Mg₂GeZnO₄ (space group Pmm2), lattice fixed to that of Mg₂SnZnO₄ | optB88-vdW | calculated band gap: 1.5 eV